Simulation summary

r²SCAN run on RuCu3Al4 (P4/mmm), In_Al, 1 in 16 finished: energy of substitution = 1.27 eV
r²SCAN run on MgNbCo2 (Fm-3m) finished: magnetic moment = 0.26 μ_B/atom
PBEsol run on InAl7N8 (Pm), Si_N (site 5 of 8), 1 in 16 finished: energy of substitution = 8.05 eV
HISS run on Mn2SnS6 (C2/m), sheet, 1 layer finished: theoretical VBM–CBM gap = 1.07 eV
r²SCAN run on Mg2FeO4 (I41/amd) finished: average DOS within approximately ±0.4 eV of the Fermi level = 0.386 states/eV per atom, spin polarization near E_F = 99.99 %, maximum site-projected spin moment = 3.320 μ_B
LDA run on Na3InCl6 (R-3), Br_Cl, 1 in 18 (remark: doubtful: it includes the strain energy of another functional's geometry) finished: energy of substitution = 0.34 eV
PET-MAD-S 1.6 (machine-learned potential) run on MoAl2 (Cmcm), (001) facet, 11.0 Å film finished: surface energy = 2.35 J m⁻²
HSE06 run on BaAg2Ge2 (I4/mmm) finished: theoretical VBM–CBM gap = 0.00 eV
LAK run on TlCl (thallous chloride) (Fm-3m), (001) facet, 12.7 Å film finished: E_vac − E_CBM = 2.43 eV
PET-OMat-S (machine-learned potential) run on In4PAs2Sb (P-4m2), neutral Sb interstitial, 32-atom cell, from the pure elements finished: energy of formation = 2.31 eV
r²SCAN run on Ga3AlSbAs3 (Amm2) finished: average volume per atom = 24.4 Å³ per atom
r²SCAN run on Pb4Se3Te (Imm2), (100) surface, 15.5 Å film finished: E_vac − E_CBM = 3.76 eV
r²SCAN run on LiFeSn2O6 (R3) finished: magnetic moment = 0.50 μ_B/atom
HSE06 run on Rh2O3 (rhodium sesquioxide) (Pbcn), (010) facet, 7.7 Å film finished: theoretical E_g (direct) = 0.864 eV; vs measured: bulk Rh2O3 (III, Pbca): band gap 1.2 eV
HLE17 run on CsKCd2Sb2 (P-3m1), neutral V_Sb, 24-atom cell (remark: doubtful: the moment doesn't fit the electron count, so bands are partly filled on this k-mesh) finished: theoretical gap between the highest occupied and lowest unoccupied levels = 0.000 eV
HSE06 run on VO2 (vanadium(IV) oxide) (P-1), (100) facet, 9.2 Å film finished: magnetic moment = 0.33 μ_B/atom